compound & case & method & remark & change in ionisation energy from the bare film (from the bulk band edge, mean of both faces) [eV] \\
\hline
free-standing (100) slab of tetragonal (P42/nmc) Hf0.5Zr0.5O2 with 8 cation layers & indices in the a, b, c = 3.6, 3.6, 5.2 Å setting, Hf/Zr alternating plane by plane, after adsorption of 2 H2O per side per 37 Å² cell & one-shot HSE06 on r2SCAN+rVV10 orbitals and geometries & not checked against measurements; the bare film is only metastable; sensitive to the arrangement of H & -1.62 \\
polar o-phase (Pca21) HfO2 (011) film with 8 layers of metal ions and vacuum on both sides & polar along c, each face carrying 3 NH3 per 37 Å² surface cell & one-shot HSE06 on r2SCAN+rVV10 orbitals and geometries & not checked against measurements; the bare film is only metastable; it may have no barrier to the lower form; some molecules are loosely bound and turn easily; sensitive to the arrangement of H; only metastable & -1.07 \\